Computed values

## HfNi3Ge2 (No. 194)
SevenNet-0 (machine-learned potential) results
elastic constant C44: 9.82 GPa
Poisson's ratio (Hill average): 0.437
longitudinal speed of sound in a polycrystal: 4.282 km/s
transverse speed of sound in a polycrystal: 1.432 km/s
elastic Debye temperature: 202.9 K

## zircon-type LaVO4
MACE-MPA-0 (machine-learned potential) results
elastic constant C44: 35.26 GPa
Poisson's ratio (Hill average): 0.357
longitudinal speed of sound in a polycrystal: 5.815 km/s
transverse speed of sound in a polycrystal: 2.743 km/s
elastic Debye temperature: 367.8 K

## Zr3PtPd2Zn3 (P-62m)
PET-OMat-S (machine-learned potential) results
elastic constant C44: 48.20 GPa
Poisson's ratio (Hill average): 0.358
longitudinal speed of sound in a polycrystal: 4.438 km/s
transverse speed of sound in a polycrystal: 2.089 km/s
elastic Debye temperature: 268.8 K

## Ru4NiAl5 (P4/mmm)
MACE-MPA-0 (machine-learned potential) results
elastic constant C44: 109.4 GPa
Poisson's ratio (Hill average): 0.245
longitudinal speed of sound in a polycrystal: 6.704 km/s
transverse speed of sound in a polycrystal: 3.894 km/s
elastic Debye temperature: 542.6 K

## InAl3N2As2 (No. 156)
PET-OMat-S (machine-learned potential) results
elastic constant C44: 39.57 GPa
Poisson's ratio (Hill average): 0.310
Vickers hardness (empirical estimate): 5.829 GPa
longitudinal speed of sound in a polycrystal: 5.703 km/s
transverse speed of sound in a polycrystal: 2.993 km/s
elastic Debye temperature: 380.3 K

## Ba8Pt3S (R-3m)
PET-OMAD-S (machine-learned potential) results
elastic constant C44: 25.46 GPa
Poisson's ratio (Hill average): 0.155

## chalcopyrite AgAlSe2
GAM results
elastic constant C44: 24.49 GPa
Poisson's ratio (Hill average): 0.318
longitudinal speed of sound in a polycrystal: 3.830 km/s
transverse speed of sound in a polycrystal: 1.980 km/s
elastic Debye temperature: 220.8 K

## Hf2Ni2Au (No. 127)
PET-OMat-S (machine-learned potential) results
elastic constant C44: 78.68 GPa
Poisson's ratio (Hill average): 0.328
longitudinal speed of sound in a polycrystal: 4.216 km/s
transverse speed of sound in a polycrystal: 2.135 km/s
elastic Debye temperature: 282.1 K

## MgTi2Pt2 (No. 127)
EAM (force field) results
remark: doubtful: it relaxed to a cell whose proportions differ from the given one's by over 8%
elastic constant C44: 36.88 GPa
Poisson's ratio (Hill average): 0.370
longitudinal speed of sound in a polycrystal: 4.180 km/s
transverse speed of sound in a polycrystal: 1.899 km/s
elastic Debye temperature: 244.2 K

## BeNaAgSiSe4 (No. 82)
PET-OMat-S (machine-learned potential) results
elastic constant C44: 18.92 GPa
highest zone-centre vibration of the computed cell: 473.0 cm⁻¹
Poisson's ratio (Hill average): 0.365
longitudinal speed of sound in a polycrystal: 3.797 km/s
transverse speed of sound in a polycrystal: 1.752 km/s
elastic Debye temperature: 205.0 K

## Sc2TiZn3 (No. 123)
PET-MAD-S 1.6 (machine-learned potential) results
elastic constant C44: 57.19 GPa
Poisson's ratio (Hill average): 0.304
longitudinal speed of sound in a polycrystal: 4.944 km/s
transverse speed of sound in a polycrystal: 2.625 km/s
elastic Debye temperature: 336.6 K

## MnAl3 (No. 136)
PET-OMat-S (machine-learned potential) results
elastic constant C44: 89.61 GPa
Poisson's ratio (Hill average): 0.239
longitudinal speed of sound in a polycrystal: 7.179 km/s
transverse speed of sound in a polycrystal: 4.202 km/s
elastic Debye temperature: 548.5 K

## IrRhPd (No. 164)
PET-OMat-S (machine-learned potential) results
elastic constant C44: 80.87 GPa
Poisson's ratio (Hill average): 0.297
longitudinal speed of sound in a polycrystal: 4.984 km/s
transverse speed of sound in a polycrystal: 2.678 km/s
elastic Debye temperature: 364.4 K

## Zr2W2C3 (R-3m)
PET-OMat-S (machine-learned potential) results
elastic constant C44: 68.79 GPa
Poisson's ratio (Hill average): 0.309
longitudinal speed of sound in a polycrystal: 6.001 km/s
transverse speed of sound in a polycrystal: 3.152 km/s
elastic Debye temperature: 448.1 K

## Mg2CuAl (P4mm)
MACE-MPA-0 (machine-learned potential) results
elastic constant C44: 30.52 GPa
Poisson's ratio (Hill average): 0.296
longitudinal speed of sound in a polycrystal: 5.190 km/s
transverse speed of sound in a polycrystal: 2.794 km/s
elastic Debye temperature: 357.3 K

## RbYTlInI6 (No. 146)
PET-MAD-S 1.6 (machine-learned potential) results
elastic constant C44: 4.17 GPa
highest zone-centre vibration of the computed cell: 145.6 cm⁻¹
energy of mixing from RbYIn2I6 and RbYTl2I6 in the R3 structure: 0.811 meV/atom
Poisson's ratio (Hill average): 0.420
longitudinal speed of sound in a polycrystal: 1.697 km/s
transverse speed of sound in a polycrystal: 0.631 km/s